Calculated properties

compound; symmetry; case; method; remark; lattice thermal conductivity at 300 K with a boundary scattering length of 20 nm [W/mK]; lattice thermal conductivity at 300 K with a boundary scattering length of 100 nm [W/mK]; lattice thermal conductivity at 300 K with a boundary scattering length of 1000 nm [W/mK]
monoclinic HfO2; P21/c; B on Hf's site, charge +3, B relaxed off the site, like an interstitial beside a vacancy, no free-carrier scattering, 1e20 defects/cm³, averaged over directions; PBEsol (partly with r2SCAN force constants) + T-matrix and Boltzmann transport; "the same calculation in r2SCAN missed its lab check on dopants that give free carriers; the defect's scattering is probably a little low; the host's anharmonic force constants fit less well than usual"; 4.17; 5.97; 8.12